Simulation summary

sodium niobium oxide (#160) by DFT (PBEsol) → average electron effective mass 0.79 m_0
InAlN₂O₈ (#5) by DFT (PBE) → average electron effective mass 0.65 m_0
In₂AlP₂As (#156), +3% equibiaxial strain in (0001) by AM05 → average electron effective mass 0.04 m_0
scandium tantalate (#4) by DFT (PBEsol) → average electron effective mass 1.94 m_0
Pb₂HfTiO₆ (#123) by r2SCAN+rVV10 (remark: doubtful) → average electron effective mass 0.79 m_0
HgAl2Te4 (I-4), at 1 GPa by DFT (PBEsol) → average electron effective mass 0.26 m_0
lutetium tantalate (#109) by DFT (PBE) → average electron effective mass 1.05 m_0
Sn3GeO8 (C2/m), -1.6% uniaxial strain along [010] by DFT (PBEsol) → average electron effective mass 0.19 m_0
ScAgF₄ (#166) by PW91 → average electron effective mass 0.66 m_0
Sr₂HfPbO₆ (#12) by optB88-vdW → average electron effective mass 0.37 m_0
MgCdZn₂S₄ (#156) by PBEsol+D3(BJ) → average electron effective mass 0.17 m_0
YSc3Ga3N7 (R3m) by BLYP → average electron effective mass 0.40 m_0
Al₂PAs (#160) by PBE+D4 → average electron effective mass 0.33 m_0
AlB3N2P2 (P3m1) by DFT (PBE) (remark: doubtful) → average electron effective mass 0.42 m_0
HfZr₄O₁₀ (#87) by DFT-LDA → average electron effective mass 0.81 m_0
Ba₂TiSnO₆ (#123), biaxially strained by +1% in the (001) plane, cell otherwise fixed by DFT (PBE) → average electron effective mass 0.28 m_0